Computed values

formula; system; method; remark; result
isolated system of one neutral chlorine atom and one neutral bromine atom; lowest electronic state found, relative to the separate atoms; scalar-relativistic r2SCAN; not checked against measurements; "interaction energy (0.2 Å apart) 11016.7 eV; interaction energy (0.25 Å apart) 6751.7 eV; interaction energy (0.3 Å apart) 4383.5 eV; interaction energy (0.35 Å apart) 3006.6 eV; interaction energy (0.4 Å apart) 2162.2 eV; interaction energy (0.45 Å apart) 1595.5 eV"
isolated system of one neutral iodine atom and one neutral tungsten atom; lowest electronic state found, relative to the separate atoms; scalar-relativistic CCSD(T); not checked against measurements; "interaction energy (0.6 Å apart) 2296.7 eV; interaction energy (0.7 Å apart) 1317.2 eV; interaction energy (0.8 Å apart) 781.3 eV; interaction energy (0.9 Å apart) 484.6 eV; interaction energy (1 Å apart) 311.0 eV; interaction energy (1.1 Å apart) 203.1 eV"
isolated system of one neutral carbon atom and one neutral osmium atom; lowest electronic state found, relative to the separate atoms; scalar-relativistic MP2; not checked against measurements; "interaction energy (0.2 Å apart) 7201.9 eV; interaction energy (0.25 Å apart) 4405.2 eV; interaction energy (0.3 Å apart) 2876.2 eV; interaction energy (0.35 Å apart) 1937.5 eV; interaction energy (0.4 Å apart) 1338.0 eV; interaction energy (0.45 Å apart) 949.2 eV"
isolated system of one neutral nickel atom and one neutral bromine atom; lowest electronic state found, relative to the separate atoms; scalar-relativistic Hartree-Fock; not checked against measurements; "interaction energy (1.2 Å apart) 42.16 eV; interaction energy (1.3 Å apart) 27.20 eV; interaction energy (1.4 Å apart) 17.27 eV; interaction energy (1.5 Å apart) 10.72 eV; interaction energy (1.6 Å apart) 6.413 eV; interaction energy (1.8 Å apart) 1.506 eV"
isolated system of one neutral mercury atom and one neutral lead atom; lowest electronic state found, relative to the separate atoms; scalar-relativistic ωB97M-V; "not checked against measurements; lacks spin-orbit coupling, which matters here"; "interaction energy (2 Å apart) 5.614 eV; interaction energy (2.2 Å apart) 2.018 eV; interaction energy (2.4 Å apart) 0.485 eV; interaction energy (2.6 Å apart) -0.127 eV; interaction energy (2.8 Å apart) -0.330 eV"
isolated system of one neutral calcium atom and one neutral hafnium atom; lowest electronic state found, relative to the separate atoms; scalar-relativistic MP2; "not checked against measurements; lacks spin-orbit coupling, which matters here"; "interaction energy (1.6 Å apart) 12.57 eV; interaction energy (1.8 Å apart) 6.350 eV; interaction energy (2 Å apart) 3.749 eV; interaction energy (2.2 Å apart) 2.029 eV; interaction energy (2.4 Å apart) 1.025 eV; interaction energy (2.6 Å apart) 0.634 eV"
an isolated pair of neutral H and Ne atoms; lowest electronic state found, relative to the separate atoms; scalar-relativistic PBE0; not checked against measurements; "interaction energy (0.6 Å apart) 13.91 eV; interaction energy (0.7 Å apart) 8.681 eV; interaction energy (0.8 Å apart) 6.039 eV; interaction energy (0.9 Å apart) 4.479 eV; interaction energy (1 Å apart) 3.387 eV; interaction energy (1.1 Å apart) 2.555 eV"
an isolated pair of neutral Mo and I atoms; lowest electronic state found, relative to the separate atoms; scalar-relativistic ωB97M-V; not checked against measurements; "interaction energy (0.35 Å apart) 8575.4 eV; interaction energy (0.4 Å apart) 5899.3 eV; interaction energy (0.45 Å apart) 4247.8 eV; interaction energy (0.5 Å apart) 3162.4 eV; interaction energy (0.6 Å apart) 1819.1 eV; interaction energy (0.7 Å apart) 1054.5 eV"
isolated system of one neutral silicon atom and one neutral cesium atom; lowest electronic state found, relative to the separate atoms; scalar-relativistic LDA; not checked against measurements; "interaction energy (1.2 Å apart) 72.99 eV; interaction energy (1.3 Å apart) 50.77 eV; interaction energy (1.4 Å apart) 34.89 eV; interaction energy (1.5 Å apart) 23.71 eV; interaction energy (1.6 Å apart) 15.94 eV; interaction energy (1.8 Å apart) 6.894 eV"
isolated system of one neutral cadmium atom and one neutral rhenium atom; lowest electronic state found, relative to the separate atoms; scalar-relativistic PBE0; "not checked against measurements; lacks spin-orbit coupling, which matters here"; "interaction energy (1.8 Å apart) 10.68 eV; interaction energy (2 Å apart) 4.845 eV; interaction energy (2.2 Å apart) 2.083 eV; interaction energy (2.4 Å apart) 0.846 eV; interaction energy (2.6 Å apart) 0.254 eV; interaction energy (2.8 Å apart) -0.005 eV"
isolated system of one neutral beryllium atom and one neutral silicon atom; lowest electronic state found, relative to the separate atoms; scalar-relativistic Hartree-Fock; not checked against measurements; interaction energy (2 Å apart) -0.699 eV
an isolated pair of neutral Li and Ta atoms; lowest electronic state found, relative to the separate atoms; scalar-relativistic PBE0; "not checked against measurements; lacks spin-orbit coupling, which matters here"; interaction energy (2.2 Å apart) -0.699 eV